Q: What does r2SCAN give for Fe₃NiAl₄ (space group Pmma)?
A: The bulk modulus B is 151 GPa.

Task: estimate the r2SCAN+rVV10 result for NaTaSe₂ (space group R3m).
Answer: bulk modulus B 75 GPa